Calculated properties

1. (1 0 1) NiTi2 surface [I4/mcm, tetragonal], 13.2 Å thick film: BEEF-vdW (remark: doubtful: it includes the strain energy of another functional's geometry) γ_surf 2.00 J/m2
2. Pd3Nb2 [Fmmm, orthorhombic]: SevenNet-0 (machine-learned potential) volume per atom 16.4 A^3/atom
3. KNaC2 [Pnma], Cs substituting for K, 1 in 8: HSE06 hybrid DFT (remark: doubtful: it includes the strain energy of another functional's geometry) energy of substitution 0.36 eV
4. In2Te5 [C2/m], sheet, 1 layer: rVV10 formation enthalpy -0.06 eV/atom